First-principles data

CdSnBr₆ (No. 146) by PBE+D3(BJ) (remark: doubtful) -> directionally averaged hole effective mass (harmonic mean) 1.352 m₀
magnesium hafnate (No. 8), using the CdHfO₃ cell parameters by GGA-PBE (remark: doubtful) -> directionally averaged hole effective mass (harmonic mean) 1.327 m₀
Cd₃HgZn₂S₆ (No. 8), -1.2% axial strain in the [100] direction by RPBE -> directionally averaged hole effective mass (harmonic mean) 0.424 m₀
GeSiN₂O (No. 8), +3% axial strain in the [010] direction by GGA-PBE -> directionally averaged hole effective mass (harmonic mean) 2.323 m₀, uniaxial tensile stress (negative in compression) 6.441 GPa
SbGaN₂ (No. 156) by GGA-PBE (remark: doubtful: the gap is so narrow that the bands may be inverted) -> directionally averaged hole effective mass (harmonic mean) 1.031 m₀
CaSrTi₂O₆ (No. 99) by revPBE -> directionally averaged hole effective mass (harmonic mean) 1.398 m₀
Sr₂HfPbO₆ (No. 123) by GGA-PBE (remark: doubtful) -> directionally averaged hole effective mass (harmonic mean) 0.600 m₀
SnGeSi₂O₈ (No. 44), -2% (010) biaxial strain by LDA -> directionally averaged hole effective mass (harmonic mean) 1.317 m₀
La4Y2O9 (C2/m) by RPBE (remark: doubtful) -> directionally averaged hole effective mass (harmonic mean) 2.012 m₀
Sn₂GeSiO₈ (No. 6) by GGA-PBEsol -> directionally averaged hole effective mass (harmonic mean) 1.512 m₀, polycrystalline shear modulus in the Voigt-Reuss-Hill approximation 111.9 GPa, E_Hill 286.9 GPa, Voigt-Reuss-Hill Poisson ratio ν_VRH 0.282, isotropic aggregate V_P 7.702 km/s
In4Se3S (P3m1) by PBE+D3(BJ) -> directionally averaged hole effective mass (harmonic mean) 0.159 m₀, polycrystalline shear modulus in the Voigt-Reuss-Hill approximation 15.11 GPa, E_Hill 38.57 GPa, C11 66.39 GPa, C12 22.20 GPa
K2CaC2O6 (R-3m) by mBJ (remark: doubtful) -> directionally averaged hole effective mass (harmonic mean) 3.106 m₀
SnPbO₂ (No. 36) by rev-vdW-DF2 -> directionally averaged hole effective mass (harmonic mean) 1.389 m₀
ordered MoS₁.₅Te₀.₅ (No. 44) by vdW-DF-cx (remark: doubtful: the gap is so narrow that the bands may be inverted) -> directionally averaged hole effective mass (harmonic mean) 2.264 m₀
FeTaO4 (P21/c) by GGA-PBE (remark: doubtful) -> directionally averaged hole effective mass (harmonic mean) 1.005 m₀
H12CuSnN2O6 (P-1) by r2SCAN+D3(BJ) -> directionally averaged hole effective mass (harmonic mean) 2.646 m₀, maximum local spin moment 0.645 Bohr magnetons
silver carbonate (No. 15) by GGA-PBE (remark: doubtful) -> directionally averaged hole effective mass (harmonic mean) 2.801 m₀
MgSnGe₂N₄ (No. 8) by LDA (remark: doubtful) -> directionally averaged hole effective mass (harmonic mean) 0.818 m₀
BiTeCl (P63mc), +1.5% uniaxial strain along [0001], other dimensions held by rVV10 -> directionally averaged hole effective mass (harmonic mean) 0.699 m₀, total energy per atom referenced to zero strain 0.664 meV/atom, uniaxial tensile stress (negative in compression) 0.405 GPa
ordered SnS₁.₇₅Se₀.₂₅ (No. 160), +1.5% uniaxial deformation along [11̄00], cell otherwise fixed by GGA-PBE (remark: doubtful) -> directionally averaged hole effective mass (harmonic mean) 0.959 m₀
W₃MoSe₅Te₃ (No. 156), [112̄0]–[0001] shear strain: +3% by rev-vdW-DF2 (remark: doubtful) -> directionally averaged hole effective mass (harmonic mean) 1.271 m₀
MnBiSbTe₄, free-standing 2D crystal, biaxial in-plane strain ε = +3.6% by GGA-PBE (remark: doubtful: the gap is so narrow that the bands may be inverted) -> directionally averaged hole effective mass (harmonic mean) 0.456 m₀
calcium fluoride (No. 225) by GGA-PBEsol -> directionally averaged hole effective mass (harmonic mean) 1.961 m₀
β-Cu2HgI4 (I-42m), -1.2% uniaxial strain along [110] by GFN1-xTB (tight binding) -> directionally averaged hole effective mass (harmonic mean) 1.307 m₀, total energy per atom referenced to zero strain 0.490 meV/atom, uniaxial tensile stress (negative in compression) -0.395 GPa
Ba2TiSnO6 (P4/mmm), +2% uniaxial strain along [001] by r2SCAN+rVV10 (remark: doubtful) -> directionally averaged hole effective mass (harmonic mean) 1.161 m₀
NaLiI₆O₁₆ (No. 81), P = 5 GPa by GGA-PBE (remark: doubtful) -> directionally averaged hole effective mass (harmonic mean) 1.596 m₀
α-quartz silica, +2.4% (0001) biaxial strain by GGA-PBE (remark: doubtful) -> directionally averaged hole effective mass (harmonic mean) 3.433 m₀
Y2Si3O9 (P63/mcm) by LDA (remark: doubtful) -> directionally averaged hole effective mass (harmonic mean) 3.382 m₀
NaLaTi2O6 (P4/mmm) by PBE+U (remark: doubtful) -> directionally averaged hole effective mass (harmonic mean) 1.211 m₀
Sc₂InAlN₄ (No. 12) by GGA-PBEsol (remark: doubtful: the k-points may have missed a band edge, or a crossing of bands) -> directionally averaged hole effective mass (harmonic mean) 0.646 m₀
ordered W₀.₅Mo₀.₅S₂ (No. 187), +2.4% (0001) biaxial strain by r²SCAN -> directionally averaged hole effective mass (harmonic mean) 0.570 m₀
Cs₂LiVS₄ (No. 70) by LDA -> directionally averaged hole effective mass (harmonic mean) 1.824 m₀